Formula  Space group  Case  Theory  Remark  Result
TiAl₄O₈  C2/m, No. 12  p-type transport  HSE06 + spin-orbit coupling  The holes are so heavy that they may hop rather than move in bands, which the calculation assumes  thermopower at 600 K for a doping level of 1e+18 cm⁻³ 806 uV/K; thermopower at 600 K for a doping level of 1e+19 cm⁻³ 607 uV/K; thermopower at 600 K for a doping level of 1e+20 cm⁻³ 409 uV/K; thermopower at 600 K for a doping level of 1e+21 cm⁻³ 213 uV/K
SnWO₄ (tin(II) tungstate)  Pnna, No. 52  n-type conduction  HSE06 + spin-orbit coupling  -  thermopower at 600 K for a doping level of 1e+18 cm⁻³ -682 uV/K; thermopower at 600 K for a doping level of 1e+19 cm⁻³ -484 uV/K; thermopower at 600 K for a doping level of 1e+20 cm⁻³ -287 uV/K; thermopower at 600 K for a doping level of 1e+21 cm⁻³ -104 uV/K
ordered Mg₀.₅Zn₀.₅S  R3m, No. 160  p-type transport  HSE06 + spin-orbit coupling  -  thermopower at 600 K for a doping level of 1e+18 cm⁻³ 711 uV/K; thermopower at 600 K for a doping level of 1e+19 cm⁻³ 513 uV/K; thermopower at 600 K for a doping level of 1e+20 cm⁻³ 319 uV/K; thermopower at 600 K for a doping level of 1e+21 cm⁻³ 148 uV/K
In(NO₃)₃ (indium trinitrate)  Cc, No. 9  n-type conduction  HSE06 + spin-orbit coupling  The electrons are so heavy that they may hop rather than move in bands, which the calculation assumes  thermopower at 600 K for a doping level of 1e+18 cm⁻³ -797 uV/K; thermopower at 600 K for a doping level of 1e+19 cm⁻³ -598 uV/K; thermopower at 600 K for a doping level of 1e+20 cm⁻³ -400 uV/K; thermopower at 600 K for a doping level of 1e+21 cm⁻³ -197 uV/K
CdIn2SnAs4  I-42m  electrons  r²SCAN + spin-orbit coupling  The undoped crystal's own electrons and holes change the coefficient by 10 μV/K or more up to 10¹⁸ per cm³ at 600 K and up to 10¹⁸ at 900 K, and the second set's often at heavier doping and lower temperature too. Those values hang on the gap, and on giving electrons and holes the same relaxation time. r2SCAN usually makes a gap too narrow. HSE06 gives these bands a gap of 0.30 eV  thermopower at 600 K for a doping level of 1e+18 cm⁻³ -83 uV/K; thermopower at 600 K for a doping level of 1e+19 cm⁻³ -66 uV/K
AlPS₄ (aluminium thiophosphate)  P222, No. 16  p-type transport  HSE06 + spin-orbit coupling  -  thermopower at 600 K for a doping level of 1e+18 cm⁻³ 659 uV/K; thermopower at 600 K for a doping level of 1e+19 cm⁻³ 461 uV/K; thermopower at 600 K for a doping level of 1e+20 cm⁻³ 267 uV/K; thermopower at 600 K for a doping level of 1e+21 cm⁻³ 101 uV/K
Ca4LuO(BO3)3  Cm  electrons  r²SCAN + spin-orbit coupling  -  thermopower at 600 K for a doping level of 1e+18 cm⁻³ -528 uV/K; thermopower at 600 K for a doping level of 1e+19 cm⁻³ -332 uV/K; thermopower at 600 K for a doping level of 1e+20 cm⁻³ -154 uV/K; thermopower at 600 K for a doping level of 1e+21 cm⁻³ -47 uV/K
NaInSi2O6  C2/c  holes  HSE06 + spin-orbit coupling  -  thermopower at 600 K for a doping level of 1e+18 cm⁻³ 758 uV/K; thermopower at 600 K for a doping level of 1e+19 cm⁻³ 559 uV/K; thermopower at 600 K for a doping level of 1e+20 cm⁻³ 362 uV/K; thermopower at 600 K for a doping level of 1e+21 cm⁻³ 168 uV/K
SnAuTb  P6₃mc, No. 186  n-type conduction  HSE  -  thermopower at 600 K for a doping level of 1e+18 cm⁻³ -20 uV/K; thermopower at 600 K for a doping level of 1e+19 cm⁻³ -20 uV/K; thermopower at 600 K for a doping level of 1e+20 cm⁻³ -25 uV/K; thermopower at 600 K for a doping level of 1e+21 cm⁻³ -41 uV/K
ordered Mg₀.₂₅Zn₀.₇₅Se  I-42m, No. 121  p-type transport  HSE06 + spin-orbit coupling  -  thermopower at 600 K for a doping level of 1e+18 cm⁻³ 621 uV/K; thermopower at 600 K for a doping level of 1e+19 cm⁻³ 423 uV/K; thermopower at 600 K for a doping level of 1e+20 cm⁻³ 234 uV/K; thermopower at 600 K for a doping level of 1e+21 cm⁻³ 94 uV/K
ErLiO₂  I4₁/amd, No. 141  p-type transport  r²SCAN + spin-orbit coupling  -  thermopower at 600 K for a doping level of 1e+18 cm⁻³ 796 uV/K; thermopower at 600 K for a doping level of 1e+19 cm⁻³ 598 uV/K; thermopower at 600 K for a doping level of 1e+20 cm⁻³ 400 uV/K; thermopower at 600 K for a doping level of 1e+21 cm⁻³ 207 uV/K
AlVO4  Cmcm  electrons  HSE06 + spin-orbit coupling  -  thermopower at 600 K for a doping level of 1e+18 cm⁻³ -860 uV/K; thermopower at 600 K for a doping level of 1e+19 cm⁻³ -662 uV/K; thermopower at 600 K for a doping level of 1e+20 cm⁻³ -464 uV/K; thermopower at 600 K for a doping level of 1e+21 cm⁻³ -269 uV/K
Ti₅CaO₁₁  Pnma, No. 62  n-type conduction  HSE  -  thermopower at 600 K for a doping level of 1e+18 cm⁻³ -747 uV/K; thermopower at 600 K for a doping level of 1e+19 cm⁻³ -549 uV/K; thermopower at 600 K for a doping level of 1e+20 cm⁻³ -351 uV/K; thermopower at 600 K for a doping level of 1e+21 cm⁻³ -160 uV/K
YSeS  Immm, No. 71  p-type transport  HSE06 + spin-orbit coupling  -  thermopower at 600 K for a doping level of 1e+18 cm⁻³ 675 uV/K; thermopower at 600 K for a doping level of 1e+19 cm⁻³ 477 uV/K; thermopower at 600 K for a doping level of 1e+20 cm⁻³ 282 uV/K; thermopower at 600 K for a doping level of 1e+21 cm⁻³ 105 uV/K
Ba(SCN)Cl  P21/m  electrons  r²SCAN + spin-orbit coupling  -  thermopower at 600 K for a doping level of 1e+18 cm⁻³ -711 uV/K; thermopower at 600 K for a doping level of 1e+19 cm⁻³ -512 uV/K; thermopower at 600 K for a doping level of 1e+20 cm⁻³ -317 uV/K; thermopower at 600 K for a doping level of 1e+21 cm⁻³ -137 uV/K
olivine-type Ca₂GeS₄  -  n-type conduction  HSE06 + spin-orbit coupling  -  thermopower at 600 K for a doping level of 1e+18 cm⁻³ -652 uV/K; thermopower at 600 K for a doping level of 1e+19 cm⁻³ -454 uV/K; thermopower at 600 K for a doping level of 1e+20 cm⁻³ -258 uV/K; thermopower at 600 K for a doping level of 1e+21 cm⁻³ -83 uV/K
Sc₂TeSe₂  Immm, No. 71  n-type conduction  HSE06 + spin-orbit coupling  -  thermopower at 600 K for a doping level of 1e+18 cm⁻³ -629 uV/K; thermopower at 600 K for a doping level of 1e+19 cm⁻³ -432 uV/K; thermopower at 600 K for a doping level of 1e+20 cm⁻³ -243 uV/K; thermopower at 600 K for a doping level of 1e+21 cm⁻³ -86 uV/K
Ba4MgSi2N6  Fddd  electrons  HSE06 + spin-orbit coupling  -  thermopower at 600 K for a doping level of 1e+18 cm⁻³ -624 uV/K; thermopower at 600 K for a doping level of 1e+19 cm⁻³ -426 uV/K; thermopower at 600 K for a doping level of 1e+20 cm⁻³ -233 uV/K; thermopower at 600 K for a doping level of 1e+21 cm⁻³ -73 uV/K
BaNaSbS₃  P2₁/c, No. 14  n-type conduction  HSE06 + spin-orbit coupling  -  thermopower at 600 K for a doping level of 1e+18 cm⁻³ -626 uV/K; thermopower at 600 K for a doping level of 1e+19 cm⁻³ -428 uV/K; thermopower at 600 K for a doping level of 1e+20 cm⁻³ -234 uV/K; thermopower at 600 K for a doping level of 1e+21 cm⁻³ -71 uV/K
SnCa₂Te₃  Immm, No. 71  n-type conduction  HSE06 + spin-orbit coupling  -  thermopower at 600 K for a doping level of 1e+18 cm⁻³ -596 uV/K; thermopower at 600 K for a doping level of 1e+19 cm⁻³ -399 uV/K; thermopower at 600 K for a doping level of 1e+20 cm⁻³ -209 uV/K; thermopower at 600 K for a doping level of 1e+21 cm⁻³ -44 uV/K
RhBiSe  P2₁3, No. 198  n-type conduction  HSE06 + spin-orbit coupling  -  thermopower at 600 K for a doping level of 1e+18 cm⁻³ -74 uV/K; thermopower at 600 K for a doping level of 1e+19 cm⁻³ -482 uV/K; thermopower at 600 K for a doping level of 1e+20 cm⁻³ -309 uV/K; thermopower at 600 K for a doping level of 1e+21 cm⁻³ -130 uV/K
Sn₅Rh₆B₂  P-62m, No. 189  p-type transport  r²SCAN + spin-orbit coupling  The undoped crystal's own electrons and holes change the coefficient by 10 μV/K or more up to 10²¹ per cm³ at 300 K, up to 10²¹ at 600 K and up to 10²¹ at 900 K, and the second set's often at heavier doping and lower temperature too. Those values hang on the overlap, and on giving electrons and holes the same relaxation time. r2SCAN can close a real gap. HSE06 gives these bands no gap  thermopower at 600 K for a doping level of 1e+18 cm⁻³ 3 uV/K; thermopower at 600 K for a doping level of 1e+19 cm⁻³ 3 uV/K; thermopower at 600 K for a doping level of 1e+20 cm⁻³ 3 uV/K; thermopower at 600 K for a doping level of 1e+21 cm⁻³ 7 uV/K
AgGeF5  C2/c  electrons  HSE06 + spin-orbit coupling  -  thermopower at 600 K for a doping level of 1e+18 cm⁻³ -506 uV/K; thermopower at 600 K for a doping level of 1e+19 cm⁻³ -310 uV/K; thermopower at 600 K for a doping level of 1e+20 cm⁻³ -133 uV/K
InSbSe₄  P2/m, No. 10  p-type transport  r²SCAN + spin-orbit coupling  The undoped crystal's own electrons and holes change the coefficient by 10 μV/K or more up to 10²⁰ per cm³ at 300 K, up to 10²¹ at 600 K and up to 10²¹ at 900 K, and the second set's often at heavier doping and lower temperature too. Those values, of which some even have their sign reversed, hang on the overlap, and on giving electrons and holes the same relaxation time. r2SCAN can close a real gap. HSE06 gives these bands a gap of 0.11 eV  thermopower at 600 K for a doping level of 1e+18 cm⁻³ 6 uV/K; thermopower at 600 K for a doping level of 1e+19 cm⁻³ 7 uV/K; thermopower at 600 K for a doping level of 1e+20 cm⁻³ 21 uV/K; thermopower at 600 K for a doping level of 1e+21 cm⁻³ 73 uV/K